NbV2C (space group Cmcm) | DFT-PBEsol | wavenumber of the lowest-lying optical phonon at the Brillouin zone centre (negative if imaginary): 176.5 cm⁻¹
trigonal ZrHf₂S₂Se₄ (space group P3̄m1, trigonal) | optB88-vdW | bulk elastic modulus: 37 GPa
InGa6Sb5As2 (space group R3m) | PET-MAD-S 1.6 (machine-learned potential) | C44: 26.95 GPa | polycrystalline Poisson's ratio ν (Hill average): 0.256 | H_V (empirical estimate): 4.559 GPa | longitudinal sound velocity v_l (polycrystalline): 4.100 km s⁻¹ | v_t (polycrystal): 2.347 km s⁻¹ | Debye temperature derived from elastic moduli: 255.8 K
tetragonal SrCuAsF (space group P4/nmm, tetragonal) | DFT (r2SCAN) | density of states within about 0.2 eV of the Fermi energy: 0.356 states/eV per atom
cubic Cs₂LiAlCl₆ (space group Fm3̄m, cubic), +0.75% (111) biaxial strain | hybrid DFT (HSE06) | atomic volume: 26 Å³/atom
monoclinic Cd₂SrWO₆ (space group C2/m, monoclinic) | r2SCAN+D3(BJ) | electron band mass: 0.65 m₀
B2 YIr (space group Pm3̄m, cubic) | DFT (LDA) | density of states within about 0.4 eV of the Fermi energy: 0.424 states/eV per atom
tetragonal Cs₂BiOF₅ (space group I4mm, tetragonal), fixed Cs₂SbOF₅ cell | DFT-PBEsol | static ε_r: 6
tetragonal CdSnS₂ (space group P4/mmm, tetragonal) | optB88-vdW | density of states within about 0.2 eV of the Fermi energy: 0.173 states/eV per atom | mean Fermi velocity ⟨v_F⟩: 7.258 10⁵ m/s
cubic BaCaGe₂O₆ (space group Fm3̄m, cubic) | MACE-MPA-0 (machine-learned potential) (remark: without LO-TO splitting) | ω_max(Γ): 685 cm⁻¹
Sr2Sc2O5 (space group C2/m) | DFT (r2SCAN) | static ε_r: 13
tetragonal Ta₃Mo₂Co (space group P4/mmm, tetragonal) | HSE12 | calculated electronic band gap: 0.0 eV
tetragonal Ti₄GeSi (space group I422, tetragonal) | DFT-PBEsol (remark: without LO-TO splitting) | ω_max(Γ): 414 cm⁻¹
Al4P3As (space group I-42m), -1.2% uniaxial strain along [001] | DD-r2SCANH | calculated electronic band gap: 2.3 eV
orthorhombic BaCu₂HfS₄ (space group I222, orthorhombic), [100] axis strained uniaxially by -2.4% | DD-RSH-CAM | calculated electronic band gap: 3.1 eV
orthorhombic Cd₂HgS₂Te (space group Imm2, orthorhombic), +3% (010) biaxial strain | DFT-PBEsol (remark: doubtful: the gap is so narrow that the bands may be crossed or inverted) | calculated min. direct gap: 0.070 eV
monoclinic CsVOBr₄ (space group C2, monoclinic) | DFT (r2SCAN) | density: 3.827 g/cm3 | avg. NN distance r_NN: 2.369 Å | cell parameter a: 12.01 Å | b-axis length: 5.405 Å | c-axis lattice parameter: 7.381 Å | conventional unit-cell parameter β: 109.8 °
monoclinic Sc₂AlGaN₄ (space group C2/m, monoclinic) | RPA@r2SCAN | heat of formation: -1.4 eV per atom
Rh2Zr3Cd (space group Fmmm), on the lattice of Rh2CdIn3 | hybrid DFT (HSE06) | density of states within about 0.2 eV of the Fermi energy: 0.692 states/eV per atom
monoclinic CdZn₂HgSeTe₃ (space group Cm, monoclinic) | PET-OMAD-S+D3(BJ) (machine-learned potential) | wavenumber of the lowest-lying optical phonon at the Brillouin zone centre (negative if imaginary): 17.15 cm⁻¹
rhombohedral In₃Ga₄P₆As (space group R3m, rhombohedral), -3% (0001) biaxial strain | MACE-MPA-0+D3(BJ) (machine-learned potential) (remark: without LO-TO splitting) | ω_max(Γ): 380 cm⁻¹
monoclinic K₂MgZrS₄ (space group P2/m, monoclinic) | Hartree-Fock | bulk elastic modulus: 47 GPa
MnCo2Al (space group Fm-3m), +2.4% biaxial strain in the (111) plane | DFT-PBEsol | wavenumber of the lowest-lying optical phonon at the Brillouin zone centre (negative if imaginary): 221.3 cm⁻¹
tetragonal VCo₃Al₂ (space group P4/mmm, tetragonal), fixed ZrCo₃Al₂ cell | DFT-PBEsol (remark: without LO-TO splitting) | ω_max(Γ): 291 cm⁻¹